Calculated properties

crystal, case, method, remark, free-surface segregation energy from a substitutional site in bulk Ir (negative if bound) (solute left where the cleavage finds it) [eV]
Pd at the Σ11 (113)[1-10] symmetric tilt grain boundary in fcc Ir, one solute atom per 0.86 nm², r²SCAN, not checked against measurements, -0.95